Ga(010) on TiO2(101) (rutile type); r2SCAN+rVV10 with HSE06 band edges; n-type barrier height 0.45 eV
rutile-type IrO2(110)/monoclinic Ag2SiS3(001); r2SCAN+rVV10 with HSE06 band edges (remark: this method failed a lab check: a barrier's change between two metals on one substrate); n-type barrier height 1.96 eV; p-type barrier height 0.55 eV
TaC/AlN(000-1); r2SCAN with HSE06 band edges (remark: this method failed its lab check); n-type barrier height 2.89 eV; p-type barrier height 2.72 eV
NbCrN/3C-SiC(001); r2SCAN with HSE06 band edges (remark: this method failed its lab check); n-type barrier height 0.40 eV; p-type barrier height 1.82 eV
Hf3Rh5/BeTe(110); r2SCAN with HSE06 band edges (remark: this method failed its lab check); n-type barrier height 1.56 eV; p-type barrier height 0.85 eV
NbCrN/SiGe(001); r2SCAN with HSE06 band edges (remark: this method failed its lab check); n-type barrier height 0.74 eV; p-type barrier height 0.29 eV
YZn3 on Si(110); r2SCAN with HSE06 band edges (remark: this method failed its lab check); n-type barrier height 0.36 eV; p-type barrier height 0.76 eV
hexagonal NiSb(10-11)/orthorhombic Sr2In2O5(100); r2SCAN+rVV10 with HSE06 band edges (remark: this method failed a lab check: a barrier's change between two metals on one substrate); n-type barrier height 0.84 eV; p-type barrier height 1.46 eV